Compound; Case; Functional; Remark; E_diss at 0 K [eV]
gas-phase dissociation AsH2(NEt2)⁻ → AsH(NEt2) + H⁻; -; ωB97M-V//ωB97X-D3(BJ); "not checked against measurements; the ion is at best metastable"; 1.41
the gas-phase dissociation RuOBr2⁺ → RuOBr⁺ + Br; -; ωB97M-V//ωB97X-D3(BJ); "not checked against measurements; a ground state's spin is unsure"; 2.24
WCl2Br2⁻ formation by gas-phase elimination of atomic Cl from WCl3Br2⁻; -; ωB97M-V//ωB97X-D3(BJ); "not checked against measurements; far from the other functionals"; 3.91
gas-phase dissociation CHF=CF⁺ → CHFC⁺ + F; parent molecule: 1,2-difluorovinyl radical; ωB97M-V//ωB97X-D3(BJ); "not checked against measurements; a ground state's spin is unsure"; 5.59
loss of O⁺ from gas-phase WO2(OH)⁺ leaving neutral WO(OH); -; ωB97M-V//ωB97X-D3(BJ); not checked against measurements; 11.69
the gas-phase dissociation ZnH(NMe2)⁺ → ZnH⁺ + NMe2; -; ωB97M-V//ωB97X-D3(BJ); not checked against measurements; 3.22
gas-phase dissociation SiCpH3⁻ → SiCpH2 + H⁻; -; ωB97M-V//ωB97X-D3(BJ); "not checked against measurements; the ion is at best metastable"; 2.55
gas-phase dissociation Sb(OMe)3⁺ → Sb(OMe)2⁺ + OCH3; -; ωB97M-V//ωB97X-D3(BJ); not checked against measurements; 1.08
the gas-phase dissociation GeMeI2⁻ → GeI2 + CH3⁻; -; ωB97M-V//ωB97X-D3(BJ); not checked against measurements; 4.49
the gas-phase dissociation SiCl2(OH)⁻ → SiCl(OH) + Cl⁻; -; ωB97M-V//ωB97X-D3(BJ); not checked against measurements; 1.66
anion dissociation (NbH3⁻ → NbH2 + H⁻, gas phase); -; ωB97M-V//ωB97X-D3(BJ); not checked against measurements; 3.34
anion dissociation (TeO2⁻ → TeO + O⁻, gas phase); -; ωB97M-V//ωB97X-D3(BJ); "not checked against measurements; unsure, as CCSD(T) disagrees"; 4.41
anion dissociation (IrO(OH)2⁻ → Ir(OH)2 + O⁻, gas phase); -; ωB97M-V//ωB97X-D3(BJ); "not checked against measurements; includes a large, rough spin-orbit shift; a ground state's spin is unsure; spin-contaminated"; 4.97
the gas-phase dissociation CF3CHO⁺ → CF2CHO + F⁺; parent molecule: trifluoroacetaldehyde; ωB97M-V//ωB97X-D3(BJ); not checked against measurements; 11.22
the gas-phase dissociation SnH(vinyl)⁺ (rearranged) → SnH⁺ + C2H3; -; ωB97M-V//ωB97X-D3(BJ); not checked against measurements; 3.40
gas-phase dissociation SiMe(OEt)⁻ → Si(OEt)⁻ + CH3; -; ωB97M-V//ωB97X-D3(BJ); "not checked against measurements; more diffuse functions might bind the anion more; the ion is at best metastable"; 2.86